Compound & Functional & Interatomic distance from germanium to the nitrogen atom of the leaving ligand in the reactant [Å] & Σ(Wiberg-Mayer bond orders) to the leaving ligand & Relaxed force constant of the bond that breaks [N/m] & net charge on the dissociating ligand in the undissociated reactant from Bader analysis [e] & Electronic dissociation energy to frozen fragments [kJ/mol] \\
\hline
gas-phase reaction GeCl3(NEt2) → GeCl3 + NEt2 & PBE0-D3(BJ) & 1.794 & 0.90 & 352 & -0.42 & 314 \\